Computed values

Compound	Space group	Case	Method	Result
Au2HgSn	P-6m2	at 1 GPa	r2SCAN	DOS within ~0.4 eV of E_F 0.330 states/eV per atom
tetragonal Tl2CrMnCl6	P4/mmm	-	PET-OMat-S (machine-learned potential)	lowest zone-center optical phonon frequency (negative if imaginary) 20.42 1/cm